Simulation summary

[DFT-PBEsol] Co3CuInSb [P3m1]: energy of formation = 0.1 eV per atom
[HSE06+D3] TiHfS3Se [Pm, monoclinic], +1% biaxial strain in the (100) plane: computed smallest direct gap = 1.057 eV, energy relative to the unstrained cell = 1.862 meV/atom, mean in-plane stress, positive in tension = 1.609 GPa
[HSE06+D3] PbSrCl6 [R-3m, rhombohedral], on the lattice of SrPtCl6 (remark: doubtful: it relaxed to a cell whose proportions differ from the given one's by over 8%): mean electron mass = 0.23 electron masses
[DFT-PBEsol] ZnGeH6 [R-3, rhombohedral]: energy of formation = 0.3 eV per atom